Simulation summary

We ran HSE06 on Al on Ge's site next to N on Ge's site in diamond-cubic Ge (Fd-3m) (at the measured lattice, charge -1, spin 1/2, about Cs symmetry, nucleus: Ge with 4 Ge at 2.45 Å, 4.06 Å from the atom with the most spin) (remark: this charge is never the stable one; the isotropic part lacks core polarization) and found that its isotropic hyperfine coupling A_iso of the ⁷³Ge nucleus is -15.7 MHz and its anisotropic ⁷³Ge hyperfine coupling constant b (A∥ = a + 2b) is -1.64 MHz.
We ran DD-PBE0 on HSE06 geometries on a cobalt interstitial defect in zinc blende Si0.5Ge0.5 (an ordered alloy, charge 0, spin 3/2, about Td symmetry, nucleus: Ge with 4 Si at 2.40 to 2.43 Å and 1 Co at 2.80 Å, 2.8 Å from the atom with the most spin, mean of 6 alike) (remark: the isotropic part lacks core polarization) and found that its isotropic hyperfine coupling A_iso of the ⁷³Ge nucleus is -6.45 MHz and its anisotropic ⁷³Ge hyperfine coupling constant b (A∥ = a + 2b) is 0.20 MHz.
We ran HSE06 on a substitutional ruthenium impurity at the germanium site in tetragonal GeO2 (charge 0, spin 1, about D2h symmetry, nucleus: Ge with 6 O at 1.86 to 1.92 Å, 2.91 Å from the atom with the most spin, mean of 2 alike) (remark: the isotropic part lacks core polarization) and found that its isotropic hyperfine coupling A_iso of the ⁷³Ge nucleus is 3.07 MHz and its anisotropic ⁷³Ge hyperfine coupling constant b (A∥ = a + 2b) is 0.08 MHz.
When a substitutional germanium impurity at the aluminum site complexed with a substitutional germanium impurity at the aluminum site in alpha-Al2O3 (charge +1, spin 1/2, about C3 symmetry, nucleus: Ge with 3 O at 1.89 Å, part of the defect and with the most spin) is calculated with PBEsol on HSE06 geometries (remark: this charge is never the stable one; the isotropic part lacks core polarization), the isotropic hyperfine coupling A_iso of the ⁷³Ge nucleus is -1415 MHz and the anisotropic ⁷³Ge hyperfine coupling constant b (A∥ = a + 2b) is -2.89 MHz.